With DFT-HSE06, we obtain for Sr2Fe3O3Se2(110) surface [No. 55] (SrSe termination above O, from the bulk band edges) an electron affinity of 0.94 eV.
With DFT-r2SCAN, we obtain for a neutral Bi vacancy in LaBiO4 [P21/c] (Bi-rich) an E_form of 7.16 eV.
With r2SCAN+rVV10 with HSE06 band edges, we obtain for N_Se in HgCd2Se3 [No. 9] (4a site at x = 0.37, y = 0.25, z = 0.63, growth conditions giving the lowest defect formation energy) an E_f(q = +1, E_F = E_VBM) of 4.60 eV, an E_f(q = 0, E_F = E_VBM) of 4.36 eV and an E_f(q = -1, E_F = E_VBM) of 4.39 eV.
With DFT-r2SCAN, we obtain for B on Si's site next to interstitial O in beta-Si3N4 [P63/m] (remark: B_Si–O_i(0) can rearrange into a lower defect; B_Si–O_i can rearrange into a lower defect) a transition level ε(−1/0) measured from the VBM of 0.58 eV.
With DFT-HSE06, we obtain for Ce on C's site in C [Fd-3m] an emission linewidth at room temperature for electron capture by the +1 charge state of 0.45 eV.
Calculations on H_i in KCu3Te2 [No. 12] with r2SCAN with HSE06 band edges yield a transition level ε(−1/0) measured from the VBM of 0.18 eV and a transition level ε(−1/0) measured down from the CBM of 1.18 eV.
Calculations on Co4Ir5(001) surface [No. 71] (a half-occupied layer of Ir termination above Co2Ir) with DFT-r2SCAN yield a WF of 5.09 eV.
With DFT-HSE06, we obtain for Li_Zn in MgHgZn2Se4 [No. 121] (remark: further charges may be stable) a transition level ε(−1/+1) measured from the VBM of 0.12 eV and a transition level ε(−1/+1) measured down from the CBM of 1.86 eV.
Calculations on a vacancy of O next to a vacancy of O in monoclinic ZrO2 [P21/c] with DFT-HSE06 yield a net magnetic moment of the defect with charge +4 of 0 μ_B, a net magnetic moment of the defect with charge +3 of 1 μ_B, a net magnetic moment of the defect with charge +1 of 1 μ_B, a net magnetic moment of the defect with charge 0 of 0 μ_B and a net magnetic moment of the defect with charge -1 of 1 μ_B.
With DFT-HSE06, we obtain for a N_i-H_i pair in baddeleyite-type HfO2 (remark: H_i–N_i(-2) can rearrange into a lower defect; the host may rearrange around H_i–N_i(-2); H_i–N_i can rearrange into a lower defect) a transition level ε(−2/0) measured from the VBM of 3.32 eV and a transition level ε(−2/0) measured down from the CBM of 2.36 eV.
Calculations on Cu2Ga2Te3S(11-1) surface [No. 5] (CuGaTeS termination above GaTe, from the bulk band edges) with r2SCAN+rVV10 yield an electron affinity of 4.11 eV.
With DFT-r2SCAN, we obtain for Ta2O5(001) surface [No. 5] (O termination above Ta, from the bulk band edges) an electron affinity of 6.77 eV. Experiment gives Ta2O5 (phase not stated) an electron affinity of 3.3 eV.
With r2SCAN+rVV10, we obtain for the (110) surface of Ag2FeSnSe4 [Pmn21] (ending in FeSe over Se, from the bulk band edges) an electron affinity of 4.91 eV.
With DFT-r2SCAN, we obtain for a neutral O vacancy in Bi2Cu2O2SeS [P4mm] (O-rich) a defect formation energy without geometry optimisation of 3.75 eV and a total magnetic moment change ΔM of 0.0 μ_B.
Calculations on La on Hf's site next to Y on Zr's site in HfZrO4 [Pc] (an ordered alloy) with DFT-HSE06 (remark: the host may rearrange around La_Hf–Y_Zr(+2); the host may rearrange around La_Hf(+2); the host may rearrange around Y_Zr(+1)) yield an E_b (positive means attraction) for Fermi level at the host's own trapped hole's level of 0.64 eV.
With DD-RSH-CAM, we obtain for interstitial Hf in Hf7ZrO16 [P-1] (remark: further charges may be stable) a transition level ε(0/+1) measured from the VBM of 5.61 eV and a transition level ε(0/+1) measured down from the CBM of 1.10 eV.
Calculations on Zn_Ti in ZnTi(BO3)2 [No. 14] (under the most favorable growth conditions for the defect) with r2SCAN with HSE06 band edges (remark: further charges may be stable) yield a formation energy (E_F = E_g/2) of 1.96 eV.
With DFT-r2SCAN, we obtain for the (111) surface of GdH2 [Fm-3m] (ending in H over Gd) a site-projected magnetic moment of the outermost Gd atoms of 6.91 μ_B.
Calculations on the random-alloy phase of ScxMg1−xB2 (x = 0.5) [No. 191] with DFT-r2SCAN yield a volume of 9.8 Å3/atom.
With r2SCAN+rVV10, we obtain for a random alloy of Bi1.5Cr0.5S3 [P1] (remark: The cell didn't keep the structure that is given, since its atoms moved up to 1.3 Å from their sites, so its values are those of a distorted form) a volume of 24.0 Å3/atom.
With r2SCAN+rVV10 with HSE06 band edges, we obtain for V on As's site in CsCdAsSe3 [P21/c] a transition level ε(+1/+2) measured from the VBM of 0.48 eV, a transition level ε(+1/+2) measured down from the CBM of 2.35 eV, a transition level ε(−2/−1) measured from the VBM of 2.09 eV, a transition level ε(−2/−1) measured down from the CBM of 0.74 eV, a transition level ε(−3/−2) measured from the VBM of 2.40 eV and a transition level ε(−3/−2) measured down from the CBM of 0.43 eV.
With DFT-HSE06, we obtain for S_P in ordered InAs0.25P0.75 [No. 38] (4d position, fractional coordinates 0, 0.25, 0.62) a transition level ε(0/+1) measured from the VBM of 1.10 eV and a transition level ε(0/+1) measured down from the CBM of 0.00 eV.
Calculations on Vac_Sb in YSbSe3 [No. 11] with r2SCAN+rVV10 with HSE06 band edges yield an emission linewidth at room temperature for electron capture by the -2 charge state of 0.31 eV.
With DD-RSH-CAM, we obtain for La on Ga's site in wurtzite GaN [P63mc] an emission linewidth at room temperature for electron capture by the +1 charge state of 0.51 eV.